DFT results

Compound	Space group	System	Functional	Remark	Result	observed
AlSb	P42/mnm	(100) surface, 7.5 Å film	BLYP	-	electron affinity 4.3 eV	AlSb (cubic, F-43m): electron affinity = 3.6 eV
ZrRhP	Pnma, no. 62	Fe replacing Rh, 1 in 8	TM	doubtful: it includes the strain energy of another functional's geometry	energy of substitution 0.9 eV	-
YScCSe	P-3m1, no. 164	As replacing C (next to 6 Sc), 1 in 8	v2-sregTM	-	mean density of states in a window of roughly ±0.4 eV centred on EF 0.170 states/eV per atom	-
AgCu2	Fd-3m, no. 227	neutral Cu-on-Ag antisite defect, 48-atom cell	HSE	-	mean density of states in a window of roughly ±0.4 eV centred on EF 0.232 states/eV per atom	-
RhBiS2	R-3m	O substituting for S, 1 in 14	HSE	-	energy of substitution 0.0 eV	-
Lu2TiO5	Cmcm, no. 63	-	HSE	-	formation energy -3.5 eV/atom	-
CrMo3C2N2	P3m1, no. 156	-	GGA-PBEsol	without LO-TO splitting	highest phonon wavenumber at q = 0 (without LO–TO splitting) 718 1/cm	-
Cd7ZnSe5Te3	Pm, no. 6	As replacing Se (site 2 of 5), 1 in 10	GGA-PBEsol	doubtful	net magnetic moment of the simulation cell (spin only) 0.333 μ_B; maximum site-projected spin moment 0.098 μ_B	-
V13Pd3	Amm2, no. 38	-	r2SCAN+SOC	-	mean density of states in a window of roughly ±0.4 eV centred on EF 0.987 states/eV per atom	-
V7Mo2	C2/m, no. 12	(001) surface, 8.5 Å film	r²SCAN	-	theoretical Eg 0.0 eV	-
Ga2SeS4	I4/m	-	LC-ωPBE	doubtful: it includes the strain energy of another functional's geometry	excess enthalpy over a mechanical mixture of I4/m Ga2Se5 and I4/m Ga2S5 -113.5 meV atom⁻¹	-
LiVPO5	Pnma	Zn substituting for Li, 1 in 4	HSE03	doubtful	theoretical largest Eg near the Fermi energy 1.283 eV	-